InSbSeTe₂ [Pm]
functional: PBEsol+D3
remark: doubtful: it includes the strain energy of another functional's geometry
formation enthalpy: -0.22 eV per atom

ZrTi5N6 [C2/m]
functional: DFT (LDA)
remark: doubtful: it includes the strain energy of another functional's geometry
formation enthalpy: -2.23 eV per atom

HfZrPbCaO₆ [R3m]
functional: DFT (r2SCAN)
formation enthalpy: -3.18 eV per atom

Zr3MoC4 [R-3m]
functional: DFT (LDA)
remark: doubtful: it includes the strain energy of another functional's geometry
formation enthalpy: -0.68 eV per atom